1. (100)-oriented monoclinic AuLiS$_2$ surface (C2/m), 16.8 Å slab: SCAN theoretical band gap 0.74 eV
2. Ni2B (Pnma), (001) surface, 9.3 Å film: optB86b-vdW density of states within about 0.2 eV of the Fermi level 0.558 states/eV per atom
3. Ga5PAs4 (I-4m2), (100) surface, 6.0 Å film: HSE06 surface energy 0.74 J/m2
4. (0001)-oriented rhombohedral CuAg$_4$S$_2$ surface (R$\bar{3}$m), 14.2 Å slab: LDA work function 4.84 eV
5. (11$\bar{2}$0)-oriented trigonal Zn$_2$CdS$_2$Te surface (P3m1), 6.1 Å slab: HISS theoretical smallest direct gap 2.963 eV
6. monoclinic Ag$_2$GeTe$_3$ (Cm), neutral Ag self-interstitial ($\mathrm{Ag_{i}}$), 30-atom supercell, elemental reference states: LDA (remark: doubtful: it includes the strain energy of another functional's geometry) formation energy 0.44 eV
7. tetragonal PdCoTi$_2$ (P4/mmm): EAM (force field) (remark: without LO-TO splitting) highest zone-center phonon frequency 280 cm-1
8. La8RhGe5 (I-4), neutral N interstitial, 28-atom cell: TM density of states within about 0.4 eV of the Fermi level 0.559 states/eV per atom
9. (001)-oriented tetragonal Al$_4$NiY$_2$Si$_2$ surface (I4/mmm), 9.5 Å slab: HSE06 work function 2.62 eV
10. ScCo2 (P63/mmc): PBEsol net magnetic moment 0.31 μB/atom
11. (11$\bar{2}$0)-oriented trigonal GaIrBaO$_6$ surface (P312), 7.8 Å slab: LDA (remark: doubtful: the gap is so narrow that the bands may be crossed or inverted) theoretical band gap 0.09 eV
12. α-V2O5 (Pmmn), Ge substituting for O (1-fold site), 1 in 20: r2SCAN net spin moment of the cell 4 μB, largest spin moment on one atom 0.942 μB
13. Fe2NiAs (I4/mmm): LDA net magnetic moment 1.41 μB/atom
14. orthorhombic Al$_3$Ga$_4$CuLa$_2$ (C222), Si on the Ga site (SiGa) (site 2 of 3), substituted fraction x = 1/12: r2SCAN+SOC density of states within about 0.4 eV of the Fermi level 0.290 states/eV per atom
15. Y2VO5 (C2/c): r2SCAN lattice constant a 15.05 Å, lattice constant b 6.832 Å, lattice constant c 10.26 Å, β of the conventional cell 121.7 °
16. orthorhombic tantalum dioxide fluoride (Imma), neutral Ta vacancy (VTa), 32-atom supercell, elemental reference states: SCAN (remark: doubtful: it includes the strain energy of another functional's geometry) formation energy 17.18 eV
17. (100)-oriented orthorhombic Sr$_3$SeTe$_2$ surface (Immm), 9.1 Å slab: r2SCAN theoretical smallest direct gap 2.343 eV
18. tetragonal NiSiP$_2$ (P$\bar{4}$m2), neutral Si-on-P antisite defect (SiP), 32-atom supercell: r2SCAN mean outward shift of the defect site's first shell of neighbours 0.071 Å, largest shift of a host atom 0.192 Å
19. monoclinic SnAuPd$_4$ (C2/m): LDA (remark: doubtful: it includes the strain energy of another functional's geometry) formation energy -0.31 eV/atom
20. hexagonal Pb$_3$NiY$_5$ (P6$_3$/mcm): BLYP density of states within about 0.4 eV of the Fermi level 0.768 states/eV per atom
21. Fe3Pd2Ni2 (P-1): HSE06 (remark: doubtful: the cells may be in different spin or electronic states, so their differences needn't come from the stated change) density of states within about 0.4 eV of the Fermi level 0.392 states/eV per atom, spin polarisation near the Fermi level -47.05 %, largest spin moment on one atom 3.338 μB
22. Ag5Cu3 (Cm), neutral Cu vacancy (next to 8 Ag and 4 Cu), 32-atom cell: AM05 density of states within about 0.4 eV of the Fermi level 0.285 states/eV per atom
23. SrCa2Au3 (P4/mmm), (101) surface, 10.3 Å film: rev-vdW-DF2 work function 3.25 eV
24. MgPbSn4Se6 (P2/m), neutral Sn vacancy (site 2 of 2), 24-atom cell: MS-B86bl theoretical gap between filled and empty levels 0.000 eV